First-principles data

| formula | space group | system | functional | calculated Eg (direct) [eV] |
|---|---|---|---|---|
| ordered Hf0.5Zr0.5O2 | Pmmn, No. 59 | +2.4% (001) biaxial strain | HSE06@PBE | 5.884 |